We ran DFT-r2SCAN on S trapped at a vacancy of Si in WSi2 (space group I4/mmm) (S next to 5 W and 9 Si) and found that its S vibrational energy ħω (lowest of three modes, frozen host lattice) is 37 meV, its energy quantum of the second-highest of the three localised sulfur vibrations with the host held fixed is 37 meV and its energy of the highest of the three local vibrational modes of S in a frozen host lattice is 37 meV.